Simulation summary

Sr2NiPt5Ga8 [Cm], middle pair by DFT (r2SCAN) -> closest separation of the Ni atom pair 4.082 Å
CuC2N3 [Cmcm, #63], Ir replacing Cu (Ir_Cu), 1 in 6 by r2SCAN+D3(BJ)-ATM -> M_tot per cell 2 μB, maximum spin magnetic moment on a single atom 0.917 μB
IrSn [P-3m1, #164], Ta replacing Sn (Ta_Sn), 1 in 18 by DFT (r2SCAN) -> energy of substitution -0.1 eV
VPtSe4, W substituting for V in a sheet, 1 in 6 by HSEsol -> M_tot per cell 5 μB, maximum spin magnetic moment on a single atom 1.700 μB
Ti4Nb3Pd [Pmmm, #47], neutral Nb vacancy (V_Nb) (8-fold site), 32-atom cell, from the pure elements by hybrid DFT (HSE06) (remark: doubtful: it includes the strain energy of another functional's geometry) -> defect formation energy 1.2 eV
La4LuScO9 [Cm, #8], Cl replacing O (Cl_O) (site 1 of 9), 1 in 18 by DFT (PBEsol) -> M_tot per cell 1 μB
Fr2TlAlF6 [Fm-3m, #225] by PET-MAD-S 1.6 (machine-learned potential) (remark: without LO-TO splitting) -> highest phonon wavenumber at q = 0 (without LO–TO splitting) 510 cm⁻¹
MgSn2HgSe4 [P2/m, #10] by DFT (PBEsol) -> mean density of states in a window of roughly ±0.4 eV centred on E_F 0.223 states/eV per atom
Ta2TiMo5 [Fmmm] by DFT (r2SCAN) (remark: doubtful: the k-mesh, or the interpolation on it, may be too coarse) -> cell parameter a 6.374 Å, unit cell dimension b 6.375 Å, lattice parameter c 12.70 Å
NaFeGe2O6 [C2/c, #15], (001) surface, 10.5 Å film by HISS (remark: not the ground state) -> maximum spin magnetic moment on a single atom 4.163 μB
CoNiGe4 [Fmmm, #69] by BEEF-vdW -> mean density of states in a window of roughly ±0.4 eV centred on E_F 0.398 states/eV per atom
ZrTiPdIn [P4mm], (110) surface, 12.8 Å film by rev-vdW-DF2 (remark: doubtful: it includes the strain energy of another functional's geometry) -> E_surf 1.5 J m-2
SrAu2SiTe3Se [P1, #1] by PET-OMat-S (machine-learned potential) -> elastic Debye temperature θ_D 113.3 K
MnCu3O4 [Fmmm, #69] by DFT (r2SCAN) -> ΔH_f -1.0 eV/atom
Mo4SSe5Te2 [P1, #1], neutral S-on-Mo antisite (S_Mo) (site 1 of 4), 24-atom cell, from the pure elements by DFT (LDA) (remark: doubtful: it includes the strain energy of another functional's geometry) -> defect formation energy 4.2 eV
PoBiBr [P3m1, #156], 2D form, 1 layer by r2SCAN+D3(BJ) -> conduction-band effective mass 0.14 m_e
HfO2 [Pca21, #29], (110) surface, 7.2 Å film by HISS -> electron affinity (EA) 1.4 eV [measured: HfO2 (phase not stated): electron affinity 2.7 eV]
TaPt [P4/nmm, #129], (110) surface, 9.4 Å film by hybrid DFT (HSE06) -> work function φ 4.8 eV
Ca2Ag4Zn3Al [C222, #21], Ga replacing Zn (Ga_Zn) (8-fold site), 1 in 9 by DFT (r2SCAN) -> energy of substitution -0.3 eV
Zr3RhGa5 [P-62m, #189], (10-10) surface, 5.7 Å film by hybrid DFT (HSE06) -> mean density of states in a window of roughly ±0.2 eV centred on E_F 0.517 states/eV per atom
NaTbS2 [R-3m, #166], (11-20) surface, 7.9 Å film by DFT (PBEsol) -> net magnetization 1.5 μB per atom
Rb2OsO2F4 [C2/m] by hybrid DFT (HSE06) -> calculated E_g 3.2 eV
Sc3CuAl2, (101)-oriented film, about 12 Å thick ({310} on the underlying cubic axes) by HSEsol -> work function φ 3.6 eV
Ca2Rh [I4/mcm, #140], (101) surface, 11.5 Å film by hybrid DFT (HSE06) -> work function φ 2.9 eV